Computed values

Task: estimate the DD-RSH-CAM with spin-orbit coupling result for orthorhombic CaNb2O4 [Pbcm, #57].
Answer: computed DD-RSH-CAM direct–fundamental gap difference Eg,dir − Eg 0.25 eV

Q: What does DD-RSH-CAM with spin-orbit coupling give for chalcopyrite silver gallium ditelluride?
A: The computed DD-RSH-CAM direct–fundamental gap difference Eg,dir − Eg is 0.00 eV.

Q: What does DD-RSH-CAM with spin-orbit coupling give for monoclinic TaNb3V4O20 [Pm, #6]?
A: The computed DD-RSH-CAM direct–fundamental gap difference Eg,dir − Eg is 0.03 eV.

Task: estimate the DD-RSH-CAM with spin-orbit coupling result for CuIn5S8 [F-43m].
Answer: computed DD-RSH-CAM direct–fundamental gap difference Eg,dir − Eg 0.08 eV